DFT results

At the r2SCAN level, monoclinic Ca$_3$Cu$_2$Ga$_4$ intermetallic (C2/m, #12) shows an average volume of calcium atoms by Bader partitioning of 14.5 Å³, an average volume of copper atoms by Bader partitioning of 20.5 Å³ and an average volume of gallium atoms by Bader partitioning of 25.7 Å³.
At the r2SCAN+rVV10 shifted to the HSE06 gap level, Fr3Rb5H8 (R-3m) shows a photon energy at which the direct absorption coefficient reaches 1 μm⁻¹ of 3.23 eV, a calculated absorption onset energy minus bandgap of 0.25 eV, a photon energy at which the direct absorption coefficient reaches 10 μm⁻¹ of 3.81 eV, an absorption coefficient at 589 nm from direct transitions of 0.00 per μm and an ideal PCE at 0.5 μm absorber thickness (direct transitions only) of 2.4 %.
According to r2SCAN+rVV10, KLi2AsBr6 (R-3) has an E$_f$ of -1.26 eV atom⁻¹.
At the r2SCAN level, tetragonal Pd1 Rh1 Sb1 Sn1 Sr1 (P4/nmm, #129) shows a strontium electric field gradient (V$_{zz}$) of 0.78 ×10²¹ V/m², a (V$_{xx}$ − V$_{yy}$)/V$_{zz}$ at the Sr site of 0.00, a Sr quadrupolar coupling magnitude of 5.79 MHz, a highest pure quadrupole resonance frequency of strontium of 0.964 MHz, a rhodium electric field gradient (V$_{zz}$) of -1.76 ×10²¹ V/m² and a (V$_{xx}$ − V$_{yy}$)/V$_{zz}$ at the Rh site of 0.00.